DFT results

- β-RuTa: PET-OMAD-S (machine-learned potential) (remark: doubtful: the cell is unstable against strain in DFT) shear modulus (Hill average) 31.58 GPa, Young's modulus (Hill average) 91.05 GPa, elastic constant C11 265.3 GPa, elastic constant C12 257.4 GPa, elastic constant C44 87.31 GPa, Poisson's ratio (Hill average) 0.442; vs measured: RuTa (L1_0, P4/mmm): Young's modulus = 250 GPa
- Mg4ZrN4 [P-43m], +1.5% biaxial strain in the (001) plane: GW (G0W0 from PBEsol) calculated band gap 3.21 eV
- Rb2MnC2O6 [Fdd2, no. 43]: PBE+U largest spin moment on one atom 4.620 μB
- Cd3HgZn2Se6 [P3m1, no. 156]: Stillinger-Weber (force field) bulk modulus 58 GPa
- MnCoGe [P63/mmc]: DFT-r2SCAN (remark: doubtful: it includes the strain energy of another functional's geometry) energy of formation -0.16 eV/atom
- Pt2Cu3Al5 [P4/mmm], -0.75% biaxial strain in the (001) plane: EAM (force field) (remark: doubtful: it relaxed to a cell whose proportions differ from the given one's by over 8%) volume 14.9 Å³/atom
- aluminum sulfide (Al2S3) [R3, no. 146]: DFT-PBEsol calculated band gap 1.89 eV; vs measured: Al2S3 (P61): band gap = 4.1 eV
- CaGeMoO6 [P312, no. 149], in the SrGeMoO6 lattice: DFT-r2SCAN mean electron mass 0.86 m_e